Simulation summary

Zr3ScB2C4 in Amm2 was studied in LDA (remark: doubtful: it includes the strain energy of another functional's geometry), where its formation energy referenced to the I4/mmm phases of Sc₂BC₂ and Zr₂BC₂ equals -20.85 meV atom⁻¹.